{"compound": "triclinic GeO₄₇Zr₂₄", "space_group": "#1", "method": "DFT (r2SCAN)", "shear modulus μ [GPa]": 79, "elastic modulus (E) [GPa]": 208}
{"compound": "orthorhombic Ag₂SiTe₃", "space_group": "#44", "method": "hybrid DFT (HSE06)", "calculated energy band gap [eV]": 0.00}
{"compound": "trigonal B₂NaNb₆O₁₁", "space_group": "#164", "method": "DFT (r2SCAN)", "volume [A^3/atom]": 12.2}
{"compound": "Ta2Au2Al2C", "space_group": "P-3m1", "method": "DFT (r2SCAN)", "calculated energy band gap [eV]": 0.00}
{"compound": "rhombohedral Ca₃O₆W(112̄0) slab", "space_group": "#146", "system": "against: GaN", "method": "G0W0 from r2SCAN, with the vacuum from r2SCAN", "remark": "about 0.4 eV less on a face of like energy", "IP (G0W0) [eV]": 7.83, "electron affinity from one-shot GW [eV]": 2.17}
{"compound": "monoclinic As₅Ni₅Te₃", "space_group": "#12", "method": "DFT (r2SCAN)", "calculated energy band gap [eV]": 0.00}
{"compound": "cubic AcAlO₆SrTi", "space_group": "#216", "method": "HSE06, of the electrons alone, at long wavelengths", "index of refraction": 2.085, "birefringence Δn": 0.000}
{"compound": "trigonal Au₂Mo₃N₂(0001) slab", "space_group": "#164", "method": "the study of adsorption in HSE06 (starting from r2SCAN's structures)", "E_ads of CO (HSE06) [eV]": -0.23}